Computed values

## rhombohedral TaScYb₂O₆ (#146)
DFT (r2SCAN) results
shear modulus: 74 GPa
Young's modulus: 193 GPa

## monoclinic Cu₃Zr₆P₈ (#6)
DFT (r2SCAN) results
shear modulus: 70 GPa
Young's modulus: 177 GPa